Simulation summary

| crystal | symmetry | method | density of states within about 0.4 eV of the Fermi energy [states/eV per atom] | spin polarisation near the Fermi level [%] | maximum spin magnetic moment on a single atom [μ_B] | orbital magnetic moment μ_L of the most magnetic species [μ_B] |
|---|---|---|---|---|---|---|
| NiPt₂ | I4/mmm, No. 139 | DFT-LDA | 1.584 | -16.04 | 0.467 | 0.011 |